Calculated properties

DFT-r2SCAN run on In-Ga-Zn oxide (amorphous, 1:2:1 metal atomic ratio), O atom (bonded to 3 Ga at 1.89 to 1.92 Å), defect-free, quenched sample 5 (remark: such values missed their lab check; a learned potential made the glass) finished: NQCC C_Q for ¹⁷O = 5.78 MHz, EFG asymmetry parameter η = 0.62
DFT-r2SCAN run on GaN in P63mc, interstitial Ni at the threading edge (a-type) dislocation, Burgers vector 1/3⟨11-20⟩, line along [0001], glide plane (1-100), core structure: 8 ring, one defect per 10.4 Å of line (remark: this method missed its lab check in Si; the clean core has a lower form, which was corrected for; the core shifts or is rebuilt, so it depends on the defects' spacing; an electronic state is unsure) finished: defect–dislocation interaction energy at defect charge q = +1, with attraction counted as positive = 4.75 eV, defect–dislocation interaction energy at defect charge q = 0, with attraction counted as positive = 5.03 eV
rev-vdW-DF2 run on O3(ads) on clean Cu(110), coverage 0.93 per nm², intact (remark: at best metastable, as a reacted form is lower in r2SCAN+rVV10) finished: length of the shortest adsorbate-to-surface O-Cu bond = 1.95 Å
harmonic transition-state theory on r2SCAN+rVV10//rev-vdW-DF2 run on NH3* dissociation to NH2* + H* on I/Mo(110) with 6.2 I atoms/nm², 1.12 nm² cell (remark: the same calculation in rev-vdW-DF2 missed its lab check on clean surfaces' barriers; any barrier to entering the layer is left out) finished: log10 of the reactive sticking coefficient at 300 °C, neglecting site blocking by the layer = -3.4
HSE06 on r2SCAN geometries run on amorphous ternary oxide containing gallium and zinc in a mole ratio of 1 to 5, Zn atom (bonded to 4 O and 1 H; to 4 O without the defect; 2.02 Å from the defect) at interstitial H (charge -1; as H on metal; nearest metals Zn at 1.5 Å, Zn at 2.0 Å, Zn at 2.7 Å, Zn at 2.8 Å and Zn at 3.0 Å) (remark: such values missed their lab check; a learned potential made the glass; usually not the lowest form at this charge; the sign means little, as η is near 1) finished: nuclear quadrupole coupling constant C_Q of ⁶⁷Zn = 9.2 MHz
rev-vdW-DF2 run on the transition state for diffusion of B into the Al/Ru-terminated RuAl(110) surface, 1.3 B atoms/nm², between its most stable site up to 2.15 Å deep and that 2.15 to 4.3 Å deep finished: vertical position of B above the clean surface's outermost atoms = -2.77 Å, nearest-neighbor B–Ru distance = 1.89 Å, nearest-neighbor B–Al distance = 1.97 Å, AIM atomic charge q_B = -0.49 e
G0W0@ωB97X-D3(BJ)//ωB97X-D3(BJ) run on gaseous Al(OEt)2, name: diethoxoaluminium (remark: not checked against measurements) finished: ionisation energy of occupied level 1, counted from the highest, degenerate levels grouped = 8.3 eV, ionisation energy of occupied level 2, counted from the highest, degenerate levels grouped = 10.4 eV, ionisation energy of occupied level 3, counted from the highest, degenerate levels grouped = 10.9 eV, ionisation energy of occupied level 4, counted from the highest, degenerate levels grouped = 11.3 eV, ionisation energy of occupied level 5, counted from the highest, degenerate levels grouped = 13.4 eV, ionisation energy of occupied level 6, counted from the highest, degenerate levels grouped = 13.7 eV
r2SCAN + one-dimensional multiphonon theory with HSE06 coupling run on tungstenite (WS2) in P63/mmc, point defect H_{i}, net spin 0 μB at charge +1 and 1 μB at charge 0, in a metastable form at charge +1 (remark: one vibration describes it poorly; such values missed their lab check badly, and real capture can be far faster) finished: hole capture cross section by direct multiphonon emission at 300 K for the defect in charge state 0 = 2.1e-15 cm²